First-principles data

orthorhombic Mg2GeZnO4 (Amm2)
functional: PBE
mean atomic volume: 14 Å³ per atom

hexagonal V3AlC2 (P6_3/mmc)
functional: PBEsol
mean atomic volume: 11 Å³ per atom

monoclinic HfZr2Nb2N5 (Cm), -1.5% uniaxial strain along [010]
functional: PET-MAD-S 1.6 (machine-learned potential)
mean atomic volume: 12 Å³ per atom

CuAu-type Ga0.5In0.5As
functional: PBE+D3(BJ)
mean atomic volume: 26 Å³ per atom